gas-phase formation of Ta(OH)₃F₂ and HF from Ta(OH)₂F₃ and H₂O by protonolysis / transition-state theory with Eckart tunneling on CCSD(T)//ωB97X-D3(BJ) (remark: the same calculation in ωB97M-V missed its lab check on rates; its basis overbinds saddles with such heavy atoms, so the barrier is probably too low) / log10(k∞/cm³ molecule⁻¹ s⁻¹) at 100 °C: -15.2 / log10(k∞/cm³ molecule⁻¹ s⁻¹) at 200 °C: -14.6 / log10(k∞/cm³ molecule⁻¹ s⁻¹) at 300 °C: -14.2 / log10(k∞/cm³ molecule⁻¹ s⁻¹) at 400 °C: -13.9
bare a-Al₂O₃, Cl atom (bonded to B) of intact adsorbed BCl3, coverage 0.90 per nm² / r²SCAN on r²SCAN+rVV10 geometries (remark: one small patch, and a learned potential made the glass; at best metastable, as a reacted form is lower; a bond of the surface opens) / atoms-in-molecules (AIM) charge on Cl in the ground state: -0.71 e / Bader charge of Cl with the core hole (hole charge included): 0.05 e / core-hole-induced increase in the adsorbate's Bader electron count (overestimates CT): 0.12
bare Mo(110), N atom (bonded to 2 C and Hf, and to Mo of the surface; one of 3 alike) of intact adsorbed Hf(NEtMe)4, coverage 0.65 per nm² / RPBE ΔSCF on r²SCAN+rVV10 geometries (remark: not checked against measurements) / core-level N 1s binding-energy shift (relative to N bonded to 2 C and Hf in gaseous Hf(NEtMe)4, after adding the adsorbate-free surface's work function): 0.42 eV
clean InAs(110), reaction PH2C(CH3)3(g) → PHC(CH3)3* + H* (dissociative adsorption; PHC(CH3)3 goes to the In atom and H to the As atom) at two bonded surface atoms (bare In and bare As), 1.57 nm² cell / r²SCAN+rVV10 / Bader charge of the reacting As atom at the transition state: -0.65 e / Bader charge of the reacting In atom at the transition state: 0.80 e / Bader charge of the reacting P atom at the transition state: 0.68 e / Bader charge of the reacting H atom at the transition state: -0.01 e
the aqueous equilibrium [Ru(C2H4NO2)2(H2O)2]⁺ ⇌ [Ru(C2H4NO2)2(OH)(H2O)] + H⁺, ligand, in any protonation state: glycinate / r²SCAN-D4/SMD//B3LYP-D4 with 12 explicit outer waters (remark: the same calculation in ωB97M-V/SMD missed its lab check; the method's mean absolute error on like measurements is 2.6 log units) / acidity constant pK_a at 25 °C: 3.1
breakdown of CH₃NC(CH₃)(O)NCH₃ already adsorbed on copper (111) into CH₃NC(CH₃)O* and CH₃N* / harmonic transition-state theory on r²SCAN+rVV10//rev-vdW-DF2 (remark: the same calculation in rev-vdW-DF2 missed its lab check on barriers) / log10 k_fwd (s⁻¹) at 200 °C: 10.6 / log10 k_fwd (s⁻¹) at 300 °C: 11.1 / log10 k_fwd (s⁻¹) at 400 °C: 11.5 / 300 °C reverse rate constant per site at unit coverages, log10(k/s⁻¹): -4.0
glassy In₂O₃, O atom (neighbours In at 2.08 Å (which has 5 O), In at 2.16 Å (5 O), In at 2.23 Å (5 O), In at 2.24 Å (4 O); 2.61 Å from the defect) at an O vacancy (charge 0; the missing O was bonded to 4 In; nearest metals In at 1.7 Å, In at 2.0 Å, In at 2.3 Å, In at 2.7 Å and In at 3.4 Å) / LAK with a full core hole on r²SCAN geometries (remark: such values missed their lab check; a learned potential made the glass) / change in oxygen K-edge X-ray absorption onset energy from that of the same atom without the defect: -0.15 eV / E_centroid(with defect) − E_centroid(without defect) for the same atom's O K-edge absorption: 0.17 eV
diamond cubic silicon in Fd-3m, fluorine–germanium defect pair (Fᵢ–Ge_Si), net spin 1 μB at charge 0 and 0 μB at charge -1, in a metastable form at charge -1 / DD-r²SCAN + one-dimensional multiphonon theory with HSE06 coupling (remark: one charge is never the lowest (negative U); it has rearranged away from the named sites; the pair isn't bound at some charges; one charge would lose its carrier to a band; such values missed their lab check badly, and real capture can be far faster) / direct multiphonon-emission cross section for conduction-band electron capture at 300 K, q = 0: 2.2e-15 cm²
a-InGaO (In:Ga = 1:2), O atom (bonded to 1 In and 2 Ga; 2.91 Å from the defect) at interstitial H (charge -1; as a hydroxyl; nearest metals Ga at 2.5 Å, Ga at 2.6 Å, In at 2.8 Å, In at 3.0 Å and In at 3.1 Å) / DFT (r2SCAN) (remark: such values missed their lab check; a learned potential made the glass; metals trap two of the electrons, and in HSE06 such forms are almost never as stable as charge +1; includes a lasting rearrangement of the glass) / ¹⁷O NMR quadrupolar coupling parameter C_Q: 5.56 MHz / electric field gradient asymmetry parameter: 0.80
HfZrO₄ (HZO) in Pc, hydrogen–magnesium defect pair (Hᵢ–Mg_Hf), net spin 0 μB at charge +1 and 1 μB at charge 0 / DFT (r2SCAN) (remark: one charge is never the lowest (negative U)) / generalised configuration coordinate offset ΔQ between the +1 and 0 charge states: 5.44 amu^½ Å / maximum ionic displacement between the +1 and 0 charge states: 0.92 angstrom
gaseous RuI(CO)2, name: dicarbonyliodoruthenium / binary-encounter-Bethe (BEB) theory on G0W0 levels//ωB97X-D3(BJ) (remark: not checked against measurements) / electron-impact TICS at 10 eV: 0.408 Å² / electron-impact TICS at 12 eV: 1.87 Å² / electron-impact TICS at 15 eV: 4.15 Å² / electron-impact TICS at 20 eV: 7.56 Å² / electron-impact TICS at 30 eV: 12.5 Å² / electron-impact TICS at 50 eV: 16.3 Å²
a 6-atom Sb cluster on hydroxylated monoclinic HfO2(-111), with 2.3 terminal OH and 2.3 bridging OH per nm², lowest heaped or upright form / r²SCAN+rVV10 / minimum intra-cluster Sb-Sb bond length: 2.83 angstrom / distance to the nearest surface O atom: 2.92 angstrom / Bader net charge on the supported cluster (positive = electron-deficient): 0.15 e / sum of the Hirshfeld spin moments of the cluster atoms: 0.0 μB / cluster–substrate binding energy excluding the relaxation of the detached cluster (positive = bound): 1.35 eV
gas-phase formation of SiHCl₃ and CH₄ from SiHCl₂CH₃ and HCl by protonolysis / PBE0-D3(BJ)//ωB97X-D3(BJ) / 298 K reaction enthalpy: -79.1 kJ/mol
a-GaZnO (Ga:Zn = 2:1), Ga atom (bonded to 4 O; 3.89 Å from the defect) at interstitial H (charge -1; as H on metal; nearest metals Ga at 1.6 Å, Zn at 2.1 Å, Ga at 2.3 Å, Ga at 2.9 Å and Ga at 3.1 Å) / LAK on r²SCAN geometries (remark: such values missed their lab check; a learned potential made the glass; usually not the lowest form at this charge; includes a lasting rearrangement of the glass) / C_Q (e²qQ/h) of ⁷¹Ga: 9.3 MHz
α-cristobalite SiO2(101) with 4.9 Cl per nm², etch step (*O)2SiCl2 + HCl(g) → (*O)SiCl3 + *OH (HCl breaking the Si-O back bond; once the site has reacted with 1 HCl), 1.63 nm² cell / rev-vdW-DF2//r²SCAN+rVV10 (remark: r2SCAN+rVV10 missed its lab check on barriers) / activation energy from the adsorbed state: 1.47 eV / ETS (relative to separated reactants): 1.35 eV / reverse activation energy: 0.45 eV / overall Ea (max. rise from any state to a later state): 1.47 eV
Mn_4 on clean InP(110), lowest form found, unreacted with the surface / DFT (PBEsol) (remark: the same calculation in r2SCAN+rVV10 missed its lab check; an atom lies within the surface; includes a change of depth between the clusters; rests on an intact structure that is metastable against reacting with the surface; its magnetic state differs between methods) / energy to split into supported clusters of 2 and 2 atoms: 1.92 eV
Ge-Ge bond cleavage by HF in the germanium cluster model GeH₂(GeH₃)-GeH₃ in water, 1 further explicit water, etchant at 1 mol/L, direct path with no adduct / r²SCAN-D4/SMD//B3LYP-D4 (remark: this method missed its lab check; ωB97M-V's barriers for Ge and SiGe are far above those from measured etch rates) / Δ‡G at 25 °C (greatest increase from the reactants or any preceding local minimum): 189.5 kJ/mol / log10 of the pseudo-first-order Eyring rate constant per bond in s⁻¹ at 25 °C and 1 mol/L etchant: -20.4
PtAl2 in Fm-3m, interstitial Br, most stable site, Br takes a site of Pt and pushes that atom out, Br next to 8 Al and 1 Pt, host Pt displaced off the lattice sites / DFT (r2SCAN) / d_min(Br-Al): 2.69 angstrom / d_min(Br-Pt): 3.42 angstrom / Br–vacancy distance (vacancy on the nearest ideal Pt site): 0.50 angstrom
zinc-blende SiGe, hydrogen–gallium defect pair (Hᵢ–Ga_Si), an ordered alloy, charge -1, spin 1/2, about Cs symmetry, nucleus: H with 1 Si at 1.58 Å and 1 Ge at 1.72 Å, part of the defect, 1.58 Å from the atom with the most spin / hybrid DFT (HSE06) (remark: this charge is never the stable one; probably depends on the cell's size) / isotropic component of the ¹H hyperfine tensor: -35.1 MHz / T(¹H) (A∥ = A_iso + 2T): 8.41 MHz / spin density integrated over the atom's Voronoi cell: 0.054 electrons / spin-up minus spin-down s occupation in the atom's PAW sphere: -0.009 electrons / integrated p spin density inside the atomic PAW sphere: 0.005 electrons
migration of F interstitials along the (101) twin boundary in TiSi₂ with the C54 structure, with a the shortest axis and c the longest / DFT (PBEsol) (remark: not checked against measurements; some host atoms leave their sites in the lowest form) / energy change on moving the defect from bulk TiSi₂ to the boundary (negative if energetically favourable): -0.25 eV
monoclinic zirconia in P2₁/c, tantalum–germanium defect pair (Ta_Zr–Ge_Zr), charge -1, atom: O with 1 Ta at 2.07 Å and 2 Zr at 2.15 to 2.17 Å, 2.1 Å from the defect / PBEsol ΔSCF on r²SCAN geometries (remark: such values missed their lab check) / O 1s core-level shift relative to the same site in the perfect crystal: -0.53 eV / O 1s core-level shift with respect to the site-averaged pristine bulk value: -0.31 eV
amorphous indium gallium zinc oxide with an atomic ratio of In:Ga:Zn = 1:1:2, Zn atom (bonded to 4 O; 3.48 Å from the defect) at interstitial H (charge -1; as a hydroxyl; nearest metals Zn at 2.2 Å, In at 2.4 Å, Zn at 2.4 Å, Zn at 2.7 Å and Zn at 3.0 Å) / LAK on r²SCAN geometries (remark: such values missed their lab check; a learned potential made the glass; it may ionize in a larger cell; metals trap two of the electrons, and in HSE06 such forms are almost never as stable as charge +1) / electric quadrupole interaction constant C_Q(⁶⁷Zn): -23.8 MHz
V_N near the Si₃N₄/GaN(1-100) interface, 1.3 Å into the amorphous Si3N4 from interface 2, at a site bonded to 3 Si, Fermi level at the VBM of GaN, against N2 molecules / HISS (remark: one site in one model; not converged with the cell's size; not checked against measurements) / formation energy of the defect with charge q = +1: -0.83 eV / formation energy of the defect with charge q = -1: 7.82 eV
Ta(CH3)(NH) adsorbed on N-terminated ε-TaN(10-11) / rev-vdW-DF2 / net atoms-in-molecules (AIM) charge of the adsorbate: -0.22 e / work-function difference between the surface with and without the adsorbate, one adsorbate per 1.12 nm²: -0.17 eV / upper end of the adsorbate's harmonic vibrational spectrum: 3332 cm-1